DFT results

Q: What does PET-OMat-S (machine-learned potential) give for the Hf4Zr2CN5(010) surface (C2/m, no. 12) (4.8 Å film)?
A: The E_surf is 2.61 J/m2.

Q: What does DFT (PBEsol) give for the Ni3Ge4(001) surface (C2/m, no. 12) (4.7 Å film)?
A: The E_surf is 1.30 J/m2.

Q: What does r2SCAN+D3(BJ) give for the (100) surface of ScPd7As2 (I4/mmm) (6.0 Å film) (remark: doubtful: it includes the strain energy of another functional's geometry)?
A: The E_surf is 1.69 J/m2.

Task: estimate the DFT (PBEsol) result for the (11-20) surface of PtPd2Au (C2/m) (4.2 Å film).
Answer: E_surf 1.97 J/m2

Q: What does PET-OMAD-S (machine-learned potential) give for the LaSc2Ga2(100) surface (I4/mmm, no. 139) (4.4 Å film)?
A: The E_surf is 0.97 J/m2.

Q: What does r2SCAN+SOC give for the TaRuSi(010) surface (P2_1/m, no. 11) (5.6 Å film) (remark: doubtful: it includes the strain energy of another functional's geometry)?
A: The E_surf is 2.93 J/m2.

Q: What does SevenNet-l3i5 (machine-learned potential) give for the (010) surface of NiV2S4 (C2/m) (4.8 Å film)?
A: The E_surf is 0.55 J/m2.

Task: estimate the EAM (force field) result for the (100) surface of Ni7Al (I4/mmm) (5.2 Å film).
Answer: E_surf 2.05 J/m2

Q: What does PBEsol+SOC give for the Mg3MnO4(100) surface (I4/mmm, no. 139) (4.3 Å film) (remark: not the ground state; doubtful: it includes the strain energy of another functional's geometry)?
A: The E_surf is 0.89 J/m2.

Q: What does r2SCAN+SOC give for the Ta4NbC5(001) surface (I4/m, no. 87) (6.7 Å film) (remark: doubtful: it includes the strain energy of another functional's geometry)?
A: The E_surf is 1.62 J/m2.

Task: estimate the HSE06 hybrid DFT result for the WCr(001) surface (P4/nmm, no. 129) (12.0 Å film) (remark: doubtful: it includes the strain energy of another functional's geometry).
Answer: E_surf 4.35 J/m2

Task: estimate the PET-MAD-S 1.6 (machine-learned potential) result for the (100) surface of Sr2Ca2Bi2S (I4/mmm) (5.2 Å film).
Answer: E_surf 0.50 J/m2

Task: estimate the HSE06 hybrid DFT result for the CoNi3Cu2(11-20) surface (P3m1, no. 156) (7.4 Å film) (remark: doubtful: it includes the strain energy of another functional's geometry).
Answer: E_surf 1.54 J/m2

Task: estimate the BLYP result for the HfZr2MoC4(11-20) surface (R3m, no. 160) (6.5 Å film) (remark: doubtful: it includes the strain energy of another functional's geometry).
Answer: E_surf 2.54 J/m2

Task: estimate the r2SCAN meta-GGA result for the AgGa4Al3(010) surface (C2/m, no. 12) (4.3 Å film).
Answer: E_surf 0.75 J/m2

Q: What does HSE06 hybrid DFT give for the Ca6NiSb2(10-10) surface (P-62m, no. 189) (7.1 Å film) (remark: doubtful: it includes the strain energy of another functional's geometry)?
A: The E_surf is 0.57 J/m2.

Q: What does HSE06 hybrid DFT give for the (100) surface of InGa2As2Sb (I-4m2) (8.4 Å film) (remark: doubtful: it includes the strain energy of another functional's geometry)?
A: The E_surf is 0.53 J/m2.

Task: estimate the r2SCAN+SOC result for the L12 TiPt3(311) surface (Pm-3m, no. 221) (7.1 Å film) (remark: doubtful: it includes the strain energy of another functional's geometry).
Answer: E_surf 2.36 J/m2

Task: estimate the DFT (PBEsol) result for the La3Ti2N6(101) surface (I4/mmm, no. 139) (3.9 Å film).
Answer: E_surf 1.18 J/m2

Task: estimate the r2SCAN+SOC result for the Ga4N3P(11-20) surface (R3m, no. 160) (6.7 Å film) (remark: doubtful: it includes the strain energy of another functional's geometry).
Answer: E_surf 0.95 J/m2

Task: estimate the HSE06 hybrid DFT result for the YIrSi3(100) surface (I4mm, no. 107) (4.2 Å film) (remark: doubtful: it includes the strain energy of another functional's geometry).
Answer: E_surf 1.50 J/m2

Q: What does DFT (PBEsol) give for the TaNiAl2(110) surface (P4/mmm, no. 123) (10.0 Å film)?
A: The E_surf is 2.08 J/m2.

Task: estimate the r2SCAN meta-GGA result for the (010) surface of Mn2ZrWO8 (Cmmm) (10.5 Å film) (remark: not the ground state).
Answer: E_surf 0.35 J/m2

Q: What does PET-MAD-S 1.6 (machine-learned potential) give for a (100)-oriented surface of AgF3 (silver(III) fluoride) (Pnma, no. 62) (8.6 Å film)?
A: The E_surf is 0.45 J/m2.

Q: What does r2SCAN meta-GGA give for the CaMnSb2(101) surface (P4/nmm, no. 129) (11.9 Å film) (remark: not the ground state; doubtful: it includes the strain energy of another functional's geometry)?
A: The E_surf is 0.74 J/m2.

Q: What does SCAN+rVV10 give for the (100) surface of Pt8Sb (I4/mmm) (8.4 Å film) (remark: doubtful: it includes the strain energy of another functional's geometry)?
A: The E_surf is 2.08 J/m2.

Q: What does PET-OMat-S (machine-learned potential) give for the ZrNb2CN2(10-10) surface (P-3m1, no. 164) (8.2 Å film)?
A: The E_surf is 2.15 J/m2.

Q: What does DFT (PBEsol) give for the (100) surface of Pd3Ni (I4/mmm) (7.6 Å film)?
A: The E_surf is 1.99 J/m2.

Task: estimate the DFT-LDA result for the (110) surface of Pb6S5Te (P2/m) (11.0 Å film).
Answer: E_surf 0.51 J/m2

Task: estimate the r2SCAN meta-GGA result for the Nb3B4(010) surface (Immm, no. 71) (8.2 Å film).
Answer: E_surf 3.84 J/m2

Task: estimate the PET-OMAD-S+D3(BJ) (machine-learned potential) result for the GaAl2AsSb2(100) surface (I-4m2, no. 119) (8.5 Å film).
Answer: E_surf 0.86 J/m2

Task: estimate the r2SCAN meta-GGA result for the B19 TiPt(110) surface (7.1 Å film).
Answer: E_surf 1.88 J/m2